According to r²SCAN, tetragonal YbPd2Pt (space group P4/mmm) (+1.6% biaxial strain in (001), no Poisson relaxation) (remark: doubtful: the average over energy may be far from the value at the Fermi level itself, and can even change the other way) has a density of states within about 0.2 eV of the Fermi level of 4.711 states/eV per atom.
At the SCAN level, orthorhombic Pd2B (space group Pnnm) shows a density of states within about 0.2 eV of the Fermi level of 0.260 states/eV per atom.
At the r²SCAN level, trigonal W2Mo2CrN5 (space group P3m1) ([0001] axis strained uniaxially by -0.75%) shows a density of states within about 0.2 eV of the Fermi level of 0.648 states/eV per atom, an energy relative to the unstrained cell of 1.229 meV/atom and a uniaxial stress, positive in tension of -4.924 GPa.
At the r²SCAN level, tetragonal Sc5Pt4Sn (space group P4/mmm) shows a density of states within about 0.2 eV of the Fermi level of 0.561 states/eV per atom.
At the r²SCAN+SOC level, orthorhombic BaSrNi2Zn2Ge4 (space group C222) (8 GPa) shows a density of states within about 0.2 eV of the Fermi level of 0.447 states/eV per atom.
At the GGA-PBEsol level, orthorhombic Ta3Cu5 (space group Cmmm) shows a density of states within about 0.2 eV of the Fermi level of 0.789 states/eV per atom.
According to GGA-PBEsol, monoclinic Cr2Fe3Ni4 (space group C2/m) (remark: doubtful) has a density of states within about 0.2 eV of the Fermi level of 1.028 states/eV per atom, a spin polarisation near the Fermi level of -29.41 % and a largest spin moment on one atom of 2.184 μB.
At the GGA-PBEsol level, monoclinic niobium(IV) telluride (+2.25% axial strain along [010] at fixed cross-section) shows a density of states within about 0.2 eV of the Fermi level of 0.416 states/eV per atom, an energy relative to the unstrained cell of 4.126 meV/atom and a uniaxial stress, positive in tension of 2.431 GPa.